Simulation summary

Q: What does r2SCAN+rVV10 give for the removal of one surface atom as GeF4(g) on initially bare Si0.5Ge0.5(100), with buckled dimers (p(2×2)), after adsorbing 6.5 HF per nm² (1.23 nm² cell) (remark: not checked against measurements; a rebuilt layer, which a real surface needn't reach; an upper bound; one random arrangement of the alloy)?
A: The energy cost of removal at the easiest site found, with any ligands abstracted from the surface is 6.57 eV.

Q: What does RPBE//r2SCAN+rVV10 give for the removal of one surface atom as HfBr4(g) on surface of amorphous HfO2, initially clean, on which O atoms at an areal density of 2.5 nm⁻² have each been replaced with 2 Br (1.20 nm^2 surface supercell) (remark: not checked against measurements; a rebuilt layer, which a real surface needn't reach; an upper bound; one patch of a glass that a learned potential made)?
A: The energy cost of removal at the easiest site found, with any ligands abstracted from the surface is 2.60 eV.

Task: estimate the HSE06//r2SCAN+rVV10 result for the removal of one surface atom as SiI(g) on H-capped Si(100)-(2×1) dimer surface, one H per dimer atom, after I substitution of 6.8 H per square nanometre (1.18 nm^2 surface supercell) (remark: not checked against measurements; an upper bound).
Answer: energy cost of removal at the easiest site found, with any ligands abstracted from the surface 5.12 eV

Q: What does r2SCAN+rVV10 give for the removal of one surface atom as Cu(g) on S-covered Cu(111) at a coverage of 18.2 S atoms/nm², starting from the clean surface (0.66 nm^2 surface supercell) (remark: not checked against measurements; a rebuilt layer, which a real surface needn't reach; an upper bound)?
A: The energy cost of removal at the easiest site found, with any ligands abstracted from the surface is 4.58 eV.